formula & functional & remark & minimum bond length from adsorbed-species molybdenum to surface silicon [angstrom] & shortest adsorbate-surface Mo-Mo bond length [angstrom] & minimum bond length from adsorbed-species chlorine to surface silicon [angstrom] & minimum bond length from adsorbed-species oxygen to surface silicon [angstrom] & minimum bond length from adsorbed-species oxygen to surface molybdenum [angstrom] & length of the longest Mo-Cl bond within the adsorbed species [angstrom] \\
\hline
adsorbed MoOCl2 on Si-terminated tetragonal MoSi2(112) & rev-vdW-DF2 & some starts fell apart, so it may be short-lived & 2.47 & 3.09 & 2.24 & 1.66 & 2.31 & 2.56 \\